DFT results

Compound & Space group & Method & Absorption cross section per particle volume (C$_{abs}$/V) for a small sphere immersed in water, 400 to 700 nm [μm²/μm³] & Absorption cross section per particle volume (C$_{abs}$/V) for a small sphere immersed in water, 700 to 1350 nm [μm²/μm³] \\
\hline
W$_2$Cr$_3$Fe & R-3m & DFT (r2SCAN) & 8.8 & 3.1 \\
YNbB4 & P6/mmm & DFT (r2SCAN) & 14 & 4.9 \\
Sr2IrPtSn4 & Amm2 & DFT (r2SCAN) & 18 & 8.6 \\
YRhPdSn & F-43m & DFT (r2SCAN) & 21 & 7.6 \\